Simulation summary

* wolframite InTaO<sub>4</sub> [P2/c], (010) slab, 11.6-Å-thick slab: DFT-HSE06 conduction band minimum below the vacuum level 3.3 eV
* 1T-TiSe<sub>2</sub>, ultrathin sheet, 1 ML: DFT-PBEsol (remark: doubtful: it includes the strain energy of another functional's geometry) ΔH<sub>f</sub> -1.1 eV per atom
* Be<sub>3</sub>ZnSSe<sub>3</sub> [R3m]: DFT-PBE incompressibility 74 GPa
* orthorhombic NaO<sub>4</sub>Cl, (001) slab, 3.6-Å-thick slab: DFT-PBEsol average nearest-neighbour interatomic distance 1.628 Å, slab thickness between the outermost nuclei 2.367 Å, shortest interatomic distance 1.450 Å
* HfPt2S6 [P-31m]: HSE06@PBE theoretical bandgap 1.9 eV
* MgZnSiGeO6 [R3]: MACE-MPA-0 (machine-learned potential) cell volume per atom 10 Å3/atom
* ordered Cd<sub>0.5</sub>Zn<sub>0.5</sub>Se<sub>0.5</sub>Te<sub>0.5</sub> [P3m1], (11-20) slab, 6.5-Å-thick slab: DFT-PBE average nearest-neighbour interatomic distance 2.558 Å, slab thickness between the outermost nuclei 5.048 Å, shortest interatomic distance 2.433 Å
* ordered GaP<sub>0.5</sub>As<sub>0.5</sub> [Pmn2<sub>1</sub>], (100) slab, 7.9-Å-thick slab: DFT-PBE theoretical smallest valence-to-conduction band gap at the same k-point 1.756 eV [experimental value: GaP0.5As0.5 (alloy, F-43m): smallest direct gap = 2.04 eV (polycrystal, 1e+17 carriers per cm³, 300 K, electroreflectance)]
* ordered Ga<sub>0.6</sub>Al<sub>0.4</sub>As<sub>0.8</sub>Sb<sub>0.2</sub> [Imm2]: DFT-r2SCAN theoretical bandgap 0.8 eV
* ordered Hg<sub>0.5</sub>Zn<sub>0.5</sub>Se [R3m], (11-20) slab, 4.1-Å-thick slab: DFT-r2SCAN surface energy 0.2 J/m^2
* α-Ge<sub>3</sub>N<sub>4</sub>, N-site O (O<sub>N</sub>) (site 3 of 4), sublattice concentration 1/16: PBE+D3 (remark: doubtful: it includes the strain energy of another functional's geometry) substitution energy -0.8 eV
* In2AlN3 [P3m1]: DFT (LDA) theoretical largest eigenvalue gap in the neighborhood of the Fermi level 0.318 eV, theoretical HOMO-LUMO gap 0.318 eV
* ordered W<sub>0.25</sub>Mo<sub>0.75</sub>N [P-6m2], neutral Mo vacancy (V<sub>Mo</sub>) (site 1 of 2), 32-atom host supercell: DFT-PBEsol average outward displacement of the defect's nearest neighbors 0.024 Å, largest host-atom relaxation distance 0.168 Å
* baddeleyite (ZrO<sub>2</sub>), (100) slab, 5.1-Å-thick slab: DFT-r2SCAN ionization potential (IP) 7.6 eV
* CoCuAl2 [Pmn21]: PET-OMat-S (machine-learned potential) G<sub>H</sub> 31.62 GPa, Young's modulus (Voigt–Reuss–Hill average) 88.14 GPa
* Al3In2GaTe2Se4, sheet: DFT-PBEsol m<sub>e</sub>* 0.48 m_e